Calculated properties

amorphous SiO2 with 4.1 OH/nm², band of the C-H stretch of CH bonded to two C and Hf (5 modes per cell) at the reacting site after the step O-H* + O-Hf(C5H5)(NMe2)2* → (O)2Hf(C5H5)(NMe2)* + HNMe2 (earlier: HfCp(NMe2)3 binds at O-H and loses NMe2 as HNMe2), 1.5 nm² surface cell by rev-vdW-DF2 (remark: not checked against measurements; one small patch, and a learned potential made the glass; the product may have lower forms) => infrared intensity I_⊥ (per cell, field perpendicular to the surface plane) 3.3 km/mol
diamond C(111):H surface (one H per top-layer C), band of the bend of CH bonded to three C (mixed with the motion of the slab's own bonds; 8 modes per cell) at the reacting site before the step C-H* + SiMe3(NMe2) → C-SiMe3* + HNMe2, 0.9 nm² surface cell by rev-vdW-DF2 (remark: not checked against measurements) => infrared intensity I_⊥ (per cell, field perpendicular to the surface plane) 0.0 km/mol
amorphous Si2N2O with 1.7 NH2, 3.4 OH and 3.4 NH per nm², band of the rock of NH2 bonded to Si (mixed with the motion of the slab's own bonds; the higher in wavenumber of 2 such; one mode per cell), 1.2 nm² cell by rev-vdW-DF2 (remark: not checked against measurements; one small patch, and a learned potential made the glass) => infrared intensity I_⊥ (per cell, field perpendicular to the surface plane) 0.1 km/mol
Si (001) (2×1 phase, H-capped elsewhere), band of the symmetric C-H stretch of CH3 bonded to Ge (one mode per cell) at the reacting site after the step SiH3CH3(g) → SiH3* + CH3* (at neighbouring atoms of two dimers in one row (bare Ge and bare Ge)), 2.4 nm² surface cell by rev-vdW-DF2 (remark: not checked against measurements; the product may have lower forms) => infrared intensity I_⊥ (per cell, field perpendicular to the surface plane) 2.7 km/mol
hydroxyl-terminated monoclinic ZrO2(-111) with 2.3 terminal and 2.3 bridged OH per nm² plus 2.3 coadsorbed H2O per nm², band of the torsion of OH bonded to Zr (3 modes per cell), 1.3 nm² surface cell by DFT-PBEsol (remark: not checked against measurements) => infrared intensity I_⊥ (per cell, field perpendicular to the surface plane) 0.5 km/mol
β-Si3N4(0001) with 6.0 NH2/nm² and 6.0 NH/nm², band of the scissor of NH2 bonded to Si (one mode per cell) at the reacting site after the step N-HfCl3* + NH3 → N-HfCl2(NH2)* + HCl (earlier: HfCl4 binds at N-H and loses Cl as HCl), 1.5 nm² surface cell by DFT-PBEsol (remark: not checked against measurements; the product may have lower forms; rough, from few k-points) => infrared intensity per cell, sum of the two in-plane polarizations 19 km/mol
clean α-Al2O3(0001) surface, band of the rock of CH3 bonded to Si (the highest in wavenumber of 3 such; 3 modes per cell) at the reacting site after the step SiMe3(NMe2) → SiMe3* + NMe2*, 1.4 nm² surface cell by r2SCAN+rVV10 (remark: not checked against measurements; the product may have lower forms) => infrared intensity I_⊥ (per cell, field perpendicular to the surface plane) 49 km/mol
hydroxylated monoclinic HfO2(-111) with terminal and bridging OH densities of 2.3 and 2.3 nm⁻² respectively, band of the antisymmetric C-H stretch of CH3 bonded to N (the higher in wavenumber of 2 such; 2 modes per cell) at the reacting site after the step O-H* + SiMe2(NMe2)2 → O-SiMe2(NMe2)* + HNMe2, 1.3 nm² surface cell by r2SCAN+rVV10 (remark: not checked against measurements; the product may have lower forms) => infrared intensity I_⊥ (per cell, field perpendicular to the surface plane) 0.4 km/mol
clean Si0.25Ge0.75(001)-2×1, band of the bend of SiH bonded to two Ge and Si (2 modes per cell) at the reacting site after the step Si2H6(g) → Si2H5* + H* (at the two atoms of one dimer (bare Si and bare Si)), 2.5 nm² surface cell by DFT-PBEsol (remark: not checked against measurements; the product may have lower forms; rough, from few k-points) => infrared intensity per cell, sum of the two in-plane polarizations 780 km/mol
clean Si0.75Ge0.25(001)-2×1, band of the bend of SiH bonded to Ge and two Si (2 modes per cell) at the reacting site after the step GeH4(g) → GeH3* + H* (at the two atoms of one dimer (bare Si and bare Si)), 2.4 nm² surface cell by rev-vdW-DF2 (remark: not checked against measurements; the product may have lower forms) => infrared intensity I_⊥ (per cell, field perpendicular to the surface plane) 0.5 km/mol
(110)-oriented germanium with hydrogen surface termination outside the reaction site, band of the rock of SiH3 bonded to Ge (2 modes per cell) at the reacting site before the step SiH3* → SiH* + H2(g) (at two bonded surface atoms (Ge-SiH3 and Ge-H)), 1.4 nm² surface cell by DFT-PBEsol (remark: not checked against measurements) => infrared intensity I_⊥ (per cell, field perpendicular to the surface plane) 1.8 km/mol
bare Ru(0001), band of the rock of CH3 bonded to three Ru (the lower in wavenumber of 2 such; one mode per cell) at the reacting site before the step Me* + H* → CH4 (earlier: CH4 dissociates at a bond to H), 1.0 nm² cell by r2SCAN+rVV10 (remark: not checked against measurements) => infrared intensity I_⊥ (per cell, field perpendicular to the surface plane) 0.1 km/mol